DFT results

Crystal, Space group, Functional, Remark, Result
Ga3Ni2Sr3, No. 12, r2SCAN meta-GGA, -, resistivity times mean free path along worst axis 31.1 ×10⁻¹⁶ Ω m²
BaIn3Sn, No. 44, r2SCAN meta-GGA, -, energy of formation -0.47 eV per atom
Cr2InNa3O6, No. 12, r2SCAN+U shifted to the HSE06 gap, -, refractive index at 589 nm (perpendicular to the ab plane) 1.84; refractive index at 589 nm (along b) 1.97; refractive index at 589 nm (along a) 1.97
Ba3In2Se6, No. 15, r2SCAN+rVV10, -, "electrons per atom (filled shells, Ba 5p) 6.0; band centre from the valence band top (filled shells, Ba 5p) -12.49 eV; electrons per atom (filled shells, In 5s) 1.0; band centre from the valence band top (filled shells, In 5s) -5.82 eV; electrons per atom (filled shells, In 5p) 1.7; electrons per atom (filled shells, Se 4p) 5.0"
AuCZr2, No. 63, r2SCAN meta-GGA, -, shear modulus 58.4 GPa; Young's modulus 157 GPa; Poisson ratio 0.34; density 9.76 g/cm³; hydrostatic bulk modulus 165 GPa; universal anisotropy index 2.8
ordered CsYbSb0.5P0.5, No. 99, r2SCAN+rVV10, -, "band centre from the Fermi level (filled shells, Sb 5s) -9.33 eV; electrons per atom (filled shells, Sb 5p) 4.2; band centre from the Fermi level (filled shells, Sb 5p) -2.49 eV; electrons per atom (filled shells, P 3p) 4.2; band centre from the Fermi level (filled shells, P 3p) -2.75 eV"
LuAsSe, Pnma, r2SCAN meta-GGA, -, absorption of a small sphere in water (400 to 700 nm) 16 μm²/μm³; absorption of a small sphere in water (700 to 1350 nm) 3.1 μm²/μm³
Co2Ga4Ru, No. 139, r2SCAN meta-GGA, -, interband ε2 (3 eV) 6.0; interband ε2 (5 eV) 10
Sr2Mg5Zn5, Pmmm, r2SCAN meta-GGA, "metallic, and in good metals electrons carry most of the heat", bulk over shear modulus 1.35; longitudinal sound speed 4.63 km/s; transverse sound speed 2.83 km/s; mean sound speed 3.13 km/s; Debye temperature 331 K; minimum lattice thermal conductivity 0.73 W/(m K)
AuCu6Ga2, No. 71, r2SCAN meta-GGA, -, energy of formation -0.04 eV per atom
Cr5S2Se6, No. 164, r2SCAN meta-GGA, -, resistivity times mean free path along worst axis 92.3 ×10⁻¹⁶ Ω m²; spin polarisation of current 65 %
Bi6CaIn8, No. 148, r2SCAN+rVV10, -, plasma frequency 3.13 eV; rms Fermi velocity 5.45 ×10⁵ m/s; resistivity times mean free path 29.0 ×10⁻¹⁶ Ω m²; lowest plasma frequency 2.49 eV; highest plasma frequency 3.40 eV; resistivity times mean free path along best axis 25.3 ×10⁻¹⁶ Ω m²